Calculated properties

r2SCAN+rVV10 predicts that S2 Sn1 [R-3m] has a binding energy of a hydrogen-like donor of 96.9 meV, an orbital radius of a hydrogen-like donor of 6.3 Å and a static permittivity that screens a point charge of 12.0. r2SCAN+rVV10 predicts that Hg2 S1 Se3 Zn2 [Pc] has a binding energy of a hydrogen-like donor of 4.9 meV, an orbital radius of a hydrogen-like donor of 104.0 Å and a static permittivity that screens a point charge of 14.1.